C42H24N16O2 in P-1 | optB86b-vdW (remark: doubtful: the gap is so narrow that the bands may be crossed or inverted) | theoretical Eg^dir: 0.069 eV
CdPb4S3Se2 in I4/mmm, +2.4% uniaxial strain along [001] | GW (G0W0 from r2SCAN) | theoretical Eg^dir: 1.138 eV
C2HgN2Se2 in C2/m | TM | theoretical Eg^dir: 2.202 eV
cubic PZO in Pm-3m | LDA+U | theoretical Eg^dir: 2.342 eV
C12H12Cl4N2Pt in P-1 | HSE06+D3(BJ) | theoretical Eg^dir: 2.029 eV
Cd4Te3S in Amm2 | OFR2 | theoretical Eg^dir: 0.643 eV
Ti2Pt2InSb (titanium platinum indium antimonide) in I-42d | LAK | theoretical Eg^dir: 1.023 eV
ScZn3AlO6 (scandium zinc aluminum oxide) in R3m, at 4.5 GPa | PBEsol | theoretical Eg^dir: 2.112 eV
SrW2O6 in C2/m | HSE06 | theoretical Eg^dir: 2.555 eV
Mg2C3 in Pnnm, at 12 GPa | AM05 | theoretical Eg^dir: 2.597 eV
C2H12N12O4 in C2/c | TASK | theoretical Eg^dir: 2.432 eV
Cd2ZnS2Se in P3m1 | r2SCAN | theoretical Eg^dir: 1.120 eV
Mg2LaTaO6 (magnesium lanthanum tantalum oxide) in R-3 | LDA | theoretical Eg^dir: 4.301 eV
CBrN in Pmmn, at 1.5 GPa | rVV10 | theoretical Eg^dir: 4.394 eV
GaAl2As3 (gallium aluminum arsenide) in P3m1, +2.4% biaxial strain in the (0001) plane | BLYP | theoretical Eg^dir: 0.743 eV
YbZn2P2 (ytterbium zinc phosphide) in P-3m1 | PBEsol (remark: 4f levels left out) | theoretical Eg^dir: 1.044 eV